* hexagonal AsHf4SSi2 (P-6m2, hexagonal): MS-PBEl computed electronic band gap 0.00 eV
* orthorhombic FeIr2V (Pmmm, orthorhombic): DFT (PBEsol) softest optical mode frequency at q = 0 (negative if unstable) 102.2 1/cm
* La2NdAg (I4/mmm): PET-OMat-S (machine-learned potential) softest optical mode frequency at q = 0 (negative if unstable) 47.13 1/cm
* rhombohedral I5In4Na (R-3m, rhombohedral): DFT (PBEsol) volume per atom 38.3 Å^3/atom